Calculated properties

triclinic C₂₀H₈I₂Mn₂O₈S₂ in P1̄ / r²SCAN / electron effective mass m* 2.74 mₑ